Within TM, MgAg₂GeO₄ (space group No. 82) is found to have a computed smallest direct gap of 0.433 eV.
Within DFT-r2SCAN, a neutral H interstitial in HgGaAlS3Se (space group P1) (35-atom cell) is found to have a largest shift of a host atom of 0.379 Å.
The (112̄0) facet of CaZrNi₂Sb₂ (space group No. 160) (6.5 Å thin film) was studied in DFT-PBEsol (remark: doubtful: the gap is so narrow that the bands may be crossed or inverted), where its computed smallest direct gap equals 0.140 eV.
BaNiGa₂ (space group No. 63) was studied in TM (remark: doubtful: it includes the strain energy of another functional's geometry), where its formation energy equals -0.44 eV per atom.